{"compound": "InGa3As3Sb", "space_group": "R3m", "system": "Sn substituting for Ga (site 1 of 3), 1 in 12", "method": "r²SCAN", "density of states within about 0.4 eV of the Fermi energy [states/eV per atom]": 0.144}
{"compound": "Sb3Y5", "space_group": "P6_3/mcm", "system": "neutral v_Y (8-fold site), 32 atoms per supercell", "method": "HSE", "density of states within about 0.4 eV of the Fermi energy [states/eV per atom]": 0.581}